[DFT (r2SCAN)] Ba2O2PbS2 [P21/m]: mean distance from the Pb site to its 2 nearest neighbours = 2.122 Å
[DFT (r2SCAN)] Ag2HgPbS2Te2 [C2]: mean distance from the Pb site to its 2 nearest neighbours = 2.587 Å